First-principles data

- Co2Bi2Cr2O9 (P21/c): PBE+U total magnetic moment per atom 0.00 Bohr magnetons per atom
- HgMnSSe (R3m): PBE+rVV10L total magnetic moment per atom 0.00 Bohr magnetons per atom
- Fe3GeS4O (P-6m2): PBE total magnetic moment per atom 1.24 Bohr magnetons per atom
- Ni3CdGe4O8 (Pm): PBE (remark: not the ground state) total magnetic moment per atom 0.37 Bohr magnetons per atom